Calculated properties

PET-OMAD-S (machine-learned potential) gives K2HgSnSSe3 (space group Cm, monoclinic) an energy of formation of -0.68 eV/atom. DFT-PBEsol predicts that BaSnSeO6 (space group P312, trigonal) has a lowest optical phonon at the zone centre (negative if imaginary) of 94.66 cm⁻¹, a mean electronic relative permittivity of 3.662, a long-wavelength refractive index (mean over directions) of 1.914 and a birefringence (extraordinary less ordinary index) of -0.154. DFT (r2SCAN) gives TlLaSTe (space group R3m, rhombohedral) (lattice fixed to that of KLaSTe) a mean distance to the nearest neighbour of 3.096 Å and a mean distance from the Tl site to its 6 nearest neighbours of 3.433 Å. DFT-PBEsol predicts that the silver manganese indium telluride AgMn2InTe4 (space group I-42m, tetragonal) has a lowest optical phonon at the zone centre (negative if imaginary) of 35.62 cm⁻¹. hybrid DFT (HSE06) predicts that ordered CdS0.75Te0.25 (space group Cm, monoclinic) (uniaxially strained by -1.5% along [100]) has a calculated band gap of 1.34 eV. DFT (LDA) gives the barium ruthenium zinc oxide Ba2RuZnO6 (space group Fm-3m, cubic) (remark: not the ground state) a net moment of 0.18 μB/atom. DFT (LDA) predicts that Pb6HgS6Se (space group R3m) has a hole mass (harmonic mean over directions) of 0.634 m_e. PBEsol+SOC predicts that the cadmium lead iodide CdPb2I6 (space group C2/m, monoclinic) has a calculated band gap of 1.75 eV.